* orthorhombic GaAl3P2As2 (Pmm2), P = 6 GPa: GGA-PBEsol computed band gap 1.20 eV
* NbIrZn (Cmcm): r²SCAN lowest optical phonon at the zone centre (negative if imaginary) 82.34 cm⁻¹
* tetragonal BaSrLa4Zn2O10 (I422): HSE computed band gap 4.74 eV
* trigonal KPtO6I (P312): GGA-PBEsol bulk modulus 57 GPa
* orthorhombic Fr2AsP2 (Fmmm): PET-MAD-S 1.6 (machine-learned potential) formation energy -0.52 eV per atom
* trigonal K2CrO2 (P-3m1): r²SCAN+rVV10 magnetic moment 0.60 μB per atom
* orthorhombic Al5Ga (Cmmm): HSE density of states within about 0.2 eV of the Fermi level 0.366 states/eV per atom
* tetragonal ZrSi4C5 (I-4): r²SCAN electron effective mass 0.93 electron masses
* orthorhombic ordered AlP0.75As0.25 (Amm2): LDA hole mass (harmonic mean over directions) 0.321 m_e, shear modulus (Hill average) 47.62 GPa, Young's modulus (Hill average) 120.4 GPa, Poisson's ratio (Hill average) 0.264, Vickers hardness (empirical estimate) 7.191 GPa
* rhombohedral Sr6Ca2N4Se (R3m): GGA-PBEsol (remark: without LO-TO splitting) highest zone-center phonon 435 cm⁻¹
* tetragonal Ag2CdSiO4 (I-42m): GGA-PBEsol volume 13.9 Å³ per atom
* monoclinic Na2Li2Cd2Se3S (C2): LDA (remark: doubtful: it includes the strain energy of another functional's geometry) formation energy -0.94 eV per atom